Computed values

* WC (P-6m2), cleavage on the (11-20) plane, WC-type structure, cut between atomic planes 1.46 Å apart, with W and C outermost on both sides: r2SCAN meta-GGA density of broken bonds 28.0 per nm², longitudinal elastic stiffness along the plane's normal 737 GPa
* zinc sulfide (ZnS) (F-43m, #216), decohesion between adjacent (110) planes, cleaved between atomic layers 1.91 Å apart, each surface terminated by both Zn and S: r2SCAN meta-GGA density of broken bonds 9.7 per nm², longitudinal elastic stiffness along the plane's normal 137 GPa
* cobalt disilicide (CoSi2) (Fm-3m, #225), decohesion between adjacent (111) planes, C1 (fluorite) structure, split across an interplanar gap of 1.53 Å, exposing silicon on each side: r2SCAN meta-GGA density of broken bonds 40.9 per nm², longitudinal elastic stiffness along the plane's normal 336 GPa
* Al (Fm-3m), cleavage on the (111) plane, cut between atomic planes 2.30 Å apart: r2SCAN meta-GGA density of broken bonds 43.6 per nm², longitudinal elastic stiffness along the plane's normal 158 GPa